Computed values

Crystal, Space group, Functional, Result
Y2ScNi2Bi5, "R-3m, No. 166", r²SCAN+rVV10, crystal density 8.97 g cm⁻³; energy relative to competing phases 141 meV atom⁻¹; crystal binding energy relative to isolated atoms 4.08 eV per atom; N(EF) 0.17 per eV per atom
TiWO5, "P4/nmm, No. 129", r²SCAN+rVV10, crystal density 5.51 g cm⁻³; energy relative to competing phases 97 meV atom⁻¹; crystal binding energy relative to isolated atoms 6.62 eV per atom
AgInO(AsO4), "P-1, No. 2", r²SCAN+rVV10, crystal density 6.15 g cm⁻³; energy relative to competing phases 56 meV atom⁻¹; crystal binding energy relative to isolated atoms 4.13 eV per atom; N(EF) 0.10 per eV per atom
Cu3Cr2F17, "P-1, No. 2", r²SCAN+U+rVV10, crystal density 3.92 g cm⁻³; energy relative to competing phases 33 meV atom⁻¹